Simulation summary

When anti-K2NiF4-type Sr4Sb2O is calculated with DFT (PBEsol) (remark: without LO-TO splitting), the ω_max(Γ) is 302 cm^-1.